Calculated properties

When the Ga_{Al}–S_{N} center in AlN (charge 0, spin 1/2, about Cs symmetry, nucleus: Ga with 3 N at 1.96 to 1.97 Å, 1 S at 2.36 Å and 1 Al at 2.63 Å, part of the defect and with the most spin) is calculated with hybrid DFT (HSE06) (remark: the isotropic part lacks core polarization), the ⁶⁹Ga A-tensor eigenvalue of least magnitude is 1326 MHz, the middle principal value of A(⁶⁹Ga) by magnitude is 1327 MHz and the largest-magnitude principal value of the ⁶⁹Ga hyperfine tensor is 1563 MHz. When Bi migration by the vacancy mechanism in CuAl2 (I4/mcm) (on Al's site, paired with a vacancy of Al, rich limits set by the pure elements or spontaneous vacancies, ignoring other compounds) is calculated with optB86b-vdW on r2SCAN geometries (remark: the same calculation in r2SCAN missed its lab check; an upper bound; diffusion in real samples may be far faster), the Q with thermal equilibrium vacancies (Cu-rich limit) is 1.54 eV and the Q with thermal equilibrium vacancies (Al-rich limit) is 1.78 eV. We ran CCSD(T)//ωB97X-D3(BJ) on the reaction Se(CF3)2(g) + e⁻ → Se(CF3)⁻(g) + CF3(g) (remark: not checked against measurements) and found that its thermodynamic threshold energy at 0 K is -0.26 eV. When Mg on Si's site next to interstitial Li in alpha-quartz SiO2 (P3221) (in its lowest form at each charge) is calculated with DD-r2SCAN (remark: not checked against measurements), the minimum principal component of the elastic dipole tensor, charge state -1, Fermi level at the valence band maximum (positive for expansion) is 2.1 eV, the elastic dipole P_mid (intermediate eigenvalue, positive for outward expansion of the crystal), charge -1, EF = VBM is 2.1 eV and the most positive principal value of the elastic dipole tensor for charge state -1, Fermi level pinned at the VBM (positive for an expansive defect) is 11.2 eV. When the point defect Sc_{Zn} in MgZn7Se8 (F-43m) (chemically ordered alloy, 4b site, 4 Se neighbors, mean bond length 2.47 Å) is calculated with DD-RSH-CAM (remark: less sure for a partly filled d or f shell; this method missed its lab check), the (+/0) CTL above the VBM is 2.94 eV and the (+/0) CTL below the CBM is 0.26 eV. When gaseous ZnH(CF3) (name: hydrido(trifluoromethyl)zinc) is calculated with binary-encounter-Bethe (BEB) theory on G0W0 levels//ωB97X-D3(BJ) (remark: this method missed its lab check), the total electron-impact ionization cross section at the peak is 8.45 Å². When an O atom (bonded to 3 In at 2.07 to 2.08 Å) in amorphous In-Zn oxide (In:Zn = 2:1) (defect-free, quenched sample 5) is calculated with DFT (r2SCAN) (remark: such values missed their lab check; a learned potential made the glass), the ¹⁷O quadrupolar coupling constant C_Q is 3.49 MHz and the EFG tensor asymmetry is 0.45. We ran RPBE//rev-vdW-DF2 on Rh(Me-amd)(CO)2 adsorbed on Rh(111) precovered with 11.4 Al per nm² (1.57 nm² cell, Me-amd: N,N'-dimethylacetamidinate) (remark: the same calculation in rev-vdW-DF2 missed its lab check on clean surfaces; the surface itself rearranges; the layer rearranges into a higher form than its reference, and a lower one may exist; an adsorbed state may be short-lived; it may split as it lands; the layer has a lower arrangement that the search missed; the search may have missed a lower arrangement of the layer) and found that its chemisorption or physisorption energy (negative if bound) is -1.77 eV. We ran RPBE on r2SCAN+rVV10 geometries on the TiN/o-HfO2/TiN stack in short circuit ((001)-oriented Pca2_1 film, Ti-terminated (111) electrodes) (8 cation planes thick, rock-salt TiN strained to fit the film, abrupt single-domain model, polarization counted from cubic fluorite, with 1/2 O removed and 1/2 F added for each outermost cation at its top interface, polarized away from the top interface) (remark: the same calculation in HSE06 missed its lab check) and found that its EC − EF at the interface that the polarisation points away from is 1.23 eV, its Schottky barrier for electrons ΦBn (P toward the contact) is 1.22 eV, its hole injection barrier at the electrode from which the polarization points away is 3.34 eV and its Schottky barrier for holes ΦBp (P toward the contact) is 3.35 eV. We ran HSE06 ΔSCF on r2SCAN+rVV10 geometries on a Cl atom (in Cl2HOSi; bonded to Si; one of 2 alike) of the adsorbed product of the step O-SiCl3* + H2O → O-SiCl2(OH)* + HCl (earlier: SiCl4 binds at O-H and loses Cl as HCl) on amorphous InGaZnO4 with a surface OH density of 6.9 nm⁻² (surface coverage 0.86 nm⁻²) (remark: not checked against measurements; one small patch, and a learned potential made the glass; the surface is metastable, as it has a lower form; the product may have lower forms) and found that its Cl 2p3/2 binding energy shift relative to Cl bonded to Si in gas-phase SiCl4 is -1.64 eV. When the substitutional-interstitial Ta-C pair (Ta on the Ru site) in Ru (P63/mmc) (96-site supercell, pair separation 4.55 Å, 1 common host neighbor, C coordinated by 6 Ru) is calculated with RPBE on rescaled r2SCAN geometries (remark: not checked against measurements; may not be converged with the k-mesh), the binding energy Eb (positive values indicate an attractive interaction) is -0.003 eV. We ran TASK on a nitrogen dangling bond with three Ga neighbours plus an added F atom, near the interface of SiO2 grown on the polar faces of Al0.25Ga0.75N (1.1 Å from the SiO2/N-face Al0.25Ga0.75N(000-1) interface (interface 2), on the Al0.25Ga0.75N side) (remark: one site in one model; shallow levels aren't counted; a lower structure may be missing; the passivant doesn't stay bonded at the defect; the defect moves or rebonds away from this site; a nearby site is lower; a lower state of another sort isn't counted) and found that its lowest-energy charge state with the Fermi level at the Al0.25Ga0.75N valence band edge is 0.00 e and its lowest-energy charge state with the Fermi level at the Al0.25Ga0.75N CBM is -2 e. We ran transition-state theory on rev-vdW-DF2//r2SCAN+rVV10 on the reaction GeH4(g) → GeH3* + H* (dissociative adsorption) at the two atoms of one dimer (bare Si and bare Si) on otherwise H-terminated 3C-SiC(001)-(2×1) surface (1.52 nm² supercell) (remark: r2SCAN+rVV10 missed its lab check on barriers) and found that its log10(rate/s⁻¹) per free site from the gas at 1 Torr, 1100 °C is 3.8, its log10(rate/s⁻¹) per free site from the gas at 1 Torr, 1350 °C is 3.8, its log10(rate/s⁻¹) per free site from the gas at 1 Torr, 1600 °C is 3.8 and its log10 of the rate constant in s⁻¹ from the adsorbed state at 1100 °C is 11.9. When an O atom (bonded to 4 In; 3.85 Å from the defect) at interstitial H (charge -1; as a hydroxyl; nearest metals Zn at 2.2 Å, In at 2.4 Å, In at 2.5 Å, In at 2.7 Å and In at 3.1 Å) in non-crystalline In-Zn oxide of metal composition In:Zn = 5:1 is calculated with DFT (r2SCAN) (remark: such values missed their lab check; a learned potential made the glass; the structure isn't a minimum in HSE06; it may ionize in a larger cell; metals trap two of the electrons, and in HSE06 such forms are almost never as stable as charge +1; includes a lasting rearrangement of the glass), the ¹⁷O quadrupolar coupling constant C_Q is -2.80 MHz and the EFG tensor asymmetry is 0.71. When a neutral Pb atom on Si's site in clean strained Si(001)-(2×1), ε∥ = −3.0% (2.22 nm² supercell) is calculated with r2SCAN+rVV10, the average Pb–host bond length in the topmost atomic layer is 2.75 Å, the average Pb–host bond length for Pb in the second atomic layer is 2.71 Å, the mean Pb–host bond distance at a third-layer site between the dimer rows is 2.58 Å, the average Pb bond length to host neighbours, layer 3 (under a dimer row) is 2.78 Å, the mean Pb–host bond length at a layer-4 site between the dimer rows is 2.58 Å and the mean Pb–host bond length in the fourth atomic layer (under a dimer row) is 2.56 Å. We ran r2SCAN+rVV10 on the ligand transfer Cl* + SiI(CH3)3 → I* + SiCl(CH3)3, which hands I to a top Hf atom (originally bonded to 4 O and 3 Cl) on chlorinated monoclinic HfO2(-111), with 9.2 Cl per nm² (1.31 nm² cell) (remark: a far lower form of the product probably exists; includes the strain of a crowded layer) and found that its difference in zero-point vibrational energy between the separated products and the separated reactants is -0.01 eV.